Computed values

Compound; Symmetry; Theory; Formation energy [eV atom⁻¹]
Ca2Cu; I4/mmm, No. 139; SevenNet-0 (machine-learned potential); -0.06
Cd2HgMgSSe3; Pm, No. 6; HSE06; -0.80
CoBa2I6; C2/m; rVV10; -1.53
Pt2CuZn; Fm-3m, No. 225; HSE06; -0.50